r²SCAN and r²SCAN+rVV10 run on Sr4BiPO (I4mm) finished: static dielectric constant ε0 = 20.7
PBEsol+U run on La2ZnRhO6 (P21/c) finished: static dielectric constant ε0 = 26.2
DFT-r2SCAN run on stephanite (Ag5SbS4) finished: static dielectric constant ε0 = 17.0
DFT-r2SCAN run on InAl2P3 (Cc) finished: static dielectric constant ε0 = 10.5
DFT-r2SCAN run on Zn2SnSiAs4 (I-42m) finished: static dielectric constant ε0 = 14.9
DFT-PBEsol run on La2YB10O19 (C2) finished: static dielectric constant ε0 = 9.3
r²SCAN and r²SCAN+rVV10 run on BiSiTe3 (P-31m) finished: static dielectric constant ε0 = 25.9
r²SCAN+rVV10 and HSE06 run on C8H10CoN4O6S2 (P-1) finished: static dielectric constant ε0 = 5.5
r²SCAN+U and HSE06 run on MoPO4 (Cmcm) finished: static dielectric constant ε0 = 6.9
DFT-r2SCAN run on Ti(SeO3)2 (P21/c) finished: static dielectric constant ε0 = 26.8
DFT-r2SCAN run on delafossite AgAlO2 (R-3m) finished: static dielectric constant ε0 = 10.0
r²SCAN and r²SCAN+rVV10 run on Ca6ZrSe8 (Fm-3m) finished: static dielectric constant ε0 = 12.1